According to RPBE//r2SCAN+rVV10, the reaction Co(acnac)* + Hacnac(g) → Co(acnac)2* + H* (on O) (acnac = 4-iminopent-2-en-2-olate) at a top Co atom (originally bonded to 5 O) on pristine CoO(100) surface (in-plane supercell area: 1.42 nm2) (remark: not checked against measurements; another spin state is close in energy) has a reaction energy of the ligand's uptake of -0.14 eV.
At the rev-vdW-DF2//r2SCAN+rVV10 level, the reaction Ca* + CH3OH(g) → Ca(OCH3)* + H* (on O) at a top Ca atom (originally bonded to 5 O) on pristine CaO(100) surface (in-plane supercell area: 1.37 nm2) (remark: not checked against measurements) shows a reaction energy of the ligand's uptake of -0.98 eV.
At the r2SCAN+rVV10 level, the reaction Cu(py)* + pyridine(g) → Cu(py)2* (py = pyridine) at a top Cu atom (originally bonded to 3 Br) on CuBr(110) (1.78 nm² cell) (remark: not checked against measurements; the whole slab distorted, so it may not be the real surface) shows a reaction energy of the ligand's uptake of -0.91 eV.
According to ωB97M-V//r2SCAN+rVV10, the reaction Hf(dmae)* + F* + Hdmae(g) → Hf(dmae)2* + HF(g) (dmae = 2-dimethylaminoethoxide) at a top Hf atom (originally bonded to 6 F; already out on the surface, 6.3 Å from its lattice site) on F-covered monoclinic HfO<sub>2</sub>(-111), 18.3 F atoms/nm² (after surface restructuring, in a cell of 1.31 nm²) (remark: not checked against measurements; includes a rearrangement of the surface; the last uptake includes an O atom's return to its site; the surface has many rebuilt forms, and lower ones may exist; the surface is metastable, as it has a lower form) has a reaction energy of the ligand's uptake of -0.98 eV.
According to r2SCAN+rVV10, the reaction Si(hfac)* + Hhfac(g) → Si(hfac)2* + H* (on O) at a top Si atom (originally bonded to 4 O) on amorphous SiO2 with 1.4 free OH per nm² (1.45 nm² cell) (remark: not checked against measurements; a state may be metastable; another Si also takes a fifth neighbour, which the equation doesn't show; crowded by its periodic images; one patch of a glass that a learned potential made; the site is in a strained three-membered ring; the surface is metastable, as it has a lower form) has a reaction energy of the ligand's uptake of -1.09 eV.
At the rev-vdW-DF2//r2SCAN+rVV10 level, the reaction Ga(C2H5)* + F* + C2H6(g) → Ga(C2H5)2* + HF(g) at a top Ga atom (originally bonded to 5 F) on GaF<sub>3</sub>(01-12) slab at its fivefold-coordinated site (in-plane supercell area: 2.01 nm2) (remark: not checked against measurements; a state may be metastable) shows a reaction energy of the ligand's uptake of 1.80 eV.
According to RPBE//r2SCAN+rVV10, the reaction Al* + F* + HNMe2(g) → Al(NMe2)* + HF(g) at a top Al atom (originally bonded to 3 F and 3 O) on fluorinated α-Al<sub>2</sub>O<sub>3</sub>(0001) with 10.2 F/nm² (after surface restructuring, in a cell of 1.37 nm²) (remark: not checked against measurements; the surface has many rebuilt forms, and lower ones may exist) has a reaction energy of the ligand's uptake of 0.41 eV.
At the HSE06-D3(BJ)//r2SCAN+rVV10 level, the reaction Cr(acac)* + F* + Sn(acac)2(g) → Cr(acac)2* + SnF(acac)(g) at a top Cr atom (originally bonded to 5 F) on CrF3(01-12) at its fivefold site (1.27 nm² cell) (remark: not checked against measurements; a state may be metastable; crowded by its periodic images) shows a reaction energy of the ligand's uptake of -0.50 eV.
At the rev-vdW-DF2//r2SCAN+rVV10 level, the reaction Al(OiPr)2* + F* + iPrOH(g) → Al(OiPr)3* + HF(g) at a top Al atom (originally bonded to 5 F) on fivefold-coordinated site on the α-AlF<sub>3</sub> (01-12) surface (in-plane supercell area: 1.92 nm2) (remark: not checked against measurements; a state may be metastable) shows a reaction energy of the ligand's uptake of 0.72 eV.
According to HSE06-D3(BJ)//r2SCAN+rVV10, the reaction Zr* + F* + H2(g) → ZrH* + HF(g) at the added Zr atom (originally bonded to 6 F) on β-phase ZrF<sub>4</sub>(100) with a single added ZrF<sub>4</sub> unit (in-plane supercell area: 1.54 nm2) (remark: not checked against measurements) has a reaction energy of the ligand's uptake of 2.02 eV.
At the r2SCAN+rVV10 level, the reaction Ga(OiPr)* + iPrOH(g) → Ga(OiPr)2* + H* (on O) at a top Ga atom (originally bonded to 3 O) on clean (010)-oriented β-Ga<sub>2</sub>O<sub>3</sub> slab (in-plane supercell area: 1.37 nm2) (remark: not checked against measurements; a state may be metastable; the surface is metastable, as it has a lower form) shows a reaction energy of the ligand's uptake of -2.55 eV.
At the rev-vdW-DF2//r2SCAN+rVV10 level, the reaction Sc(OCH3)2* + F* + CH3OH(g) → Sc(OCH3)3* + HF(g) at a top Sc atom (originally bonded to 6 F) on six-coordinated surface site of ScF<sub>3</sub>(100) (in-plane supercell area: 1.62 nm2) (remark: not checked against measurements) shows a reaction energy of the ligand's uptake of 0.52 eV.